Si, C-As pair (C(i)–As(Si)), charge -1, Cs symmetry, local vibrational mode: the 2nd highest of 2, mainly a stretch of As-C by HSE06 at r2SCAN's lattice => vibrational wavenumber in the harmonic approximation using a cell with 64 sites and a single k point 754 cm^-1